Calculated properties

compound & symmetry & method & remark & ΔH_mix relative to ZnCdGe2As4 (P1) and ZnCdSn2As4 (P1) [meV/atom] \\
\hline
SnCd3Zn3Ge5As12 & #1 & HSE06 & doubtful: it includes the strain energy of another functional's geometry & 2.825 \\